- Fe₂MnB₂ (P4/mbm): HSE06 density of states within about 0.2 eV of the Fermi level 0.193 states/eV per atom, spin polarisation near the Fermi level 33.16 %, largest spin moment on one atom 3.268 μB
- IrCu₇ (P4/mmm): vdW-DF-C09 density of states within about 0.2 eV of the Fermi level 0.469 states/eV per atom
- Cd₄ZnSe₅ (R3̄m): BEEF-vdW density of states within about 0.2 eV of the Fermi level 0.314 states/eV per atom
- Mn₂Al₃Ga₃ (C222), (001) plane strained biaxially by +2.4%: r2SCAN density of states within about 0.2 eV of the Fermi level 0.399 states/eV per atom, spin polarisation near the Fermi level 9.90 %, largest spin moment on one atom 2.846 μB
- TlPrS₂ (R3̄m): PBEsol (remark: doubtful: the run may have ended in a false, metastable or unconverged electronic or spin state) density of states within about 0.2 eV of the Fermi level 1.999 states/eV per atom, mean Fermi velocity 0.478 10⁵ m/s
- CaRuFeP2 (I-4m2), on the lattice of SrRuFeP2: r2SCAN density of states within about 0.2 eV of the Fermi level 0.463 states/eV per atom
- Ba₄Pt (Pm3̄m), (001) plane strained biaxially by +1.5%: HSE06 density of states within about 0.2 eV of the Fermi level 0.750 states/eV per atom, energy relative to the unstrained cell 2.182 meV/atom, mean in-plane stress, positive in tension 0.467 GPa
- NbPtSTe3 (P3m1): LDA density of states within about 0.2 eV of the Fermi level 0.760 states/eV per atom
- Ta₂Se (P4/nmm), (001) plane strained biaxially by -1%: LDA density of states within about 0.2 eV of the Fermi level 0.694 states/eV per atom
- Ni₂Ag₂In₅Bi (P3m1), (0001) plane strained biaxially by -3%: HSE06 (remark: doubtful) density of states within about 0.2 eV of the Fermi level 0.379 states/eV per atom, energy relative to the unstrained cell 11.72 meV/atom
- NiLi₆ (R3̄m): r2SCAN density of states within about 0.2 eV of the Fermi level 0.412 states/eV per atom
- Co₃Ge₂Te₂ (R3̄m): PBEsol density of states within about 0.2 eV of the Fermi level 1.004 states/eV per atom, spin polarisation near the Fermi level -26.57 %, largest spin moment on one atom 0.185 μB
- Hf₂CoAl₃ (Cmmm): r2SCAN density of states within about 0.2 eV of the Fermi level 0.735 states/eV per atom
- CaGe₂P₂ (R3̄m), (0001) plane strained biaxially by -1.6%: PBEsol density of states within about 0.2 eV of the Fermi level 0.110 states/eV per atom, energy relative to the unstrained cell 5.202 meV/atom, mean in-plane stress, positive in tension -2.542 GPa
- Ti2MoNi (P4/mmm), on the lattice of Ti2MoPd: MS1 density of states within about 0.2 eV of the Fermi level 0.916 states/eV per atom, mean Fermi velocity 3.109 10⁵ m/s
- PdCo₂Pt₅Ni₂ (P2/m), under uniaxial strain of -2% in the [100] direction: r2SCAN density of states within about 0.2 eV of the Fermi level 0.835 states/eV per atom, spin polarisation near the Fermi level -52.14 %, largest spin moment on one atom 2.200 μB, energy relative to the unstrained cell 4.692 meV/atom, uniaxial stress, positive in tension -5.648 GPa
- Ti₂Co₃Ni₂Al₃ (P4mm): WC density of states within about 0.2 eV of the Fermi level 0.793 states/eV per atom, largest spin moment on one atom 0.000 μB
- Fe₂Ni₃Cu (P4/mmm), (110) plane strained biaxially by -1.5%: PBEsol density of states within about 0.2 eV of the Fermi level 0.744 states/eV per atom, spin polarisation near the Fermi level -38.89 %, largest spin moment on one atom 2.505 μB, energy relative to the unstrained cell 3.725 meV/atom, mean in-plane stress, positive in tension -3.814 GPa
- Fe3Co2Al3 (R3m): PBEsol density of states within about 0.2 eV of the Fermi level 0.704 states/eV per atom, spin polarisation near the Fermi level 30.02 %, largest spin moment on one atom 2.400 μB
- Zr₂AuIn₃ (R3̄m): r2SCAN density of states within about 0.2 eV of the Fermi level 0.569 states/eV per atom
- Mn₂CrGeS₆ (R3): SOGGA11 density of states within about 0.2 eV of the Fermi level 0.466 states/eV per atom, spin polarisation near the Fermi level -92.62 %, largest spin moment on one atom 2.448 μB
- AgCuIn2 (P-6m2), on the lattice of PdCuIn2: LDA density of states within about 0.2 eV of the Fermi level 0.309 states/eV per atom, mean Fermi velocity 10.06 10⁵ m/s
- Ni₂Cu (P3̄m1), (0001) plane strained biaxially by +1.5%: PBEsol density of states within about 0.2 eV of the Fermi level 1.390 states/eV per atom, mean Fermi velocity 2.394 10⁵ m/s, spin polarisation near the Fermi level -69.07 %, largest spin moment on one atom 0.448 μB, magnetocrystalline anisotropy (positive for an easy axis) -0.070 meV/atom, magnetocrystalline anisotropy per volume (positive for an easy axis) -1.035 MJ/m³
- Si₂CGe (Pmc2₁): HSE12s density of states within about 0.2 eV of the Fermi level 0.028 states/eV per atom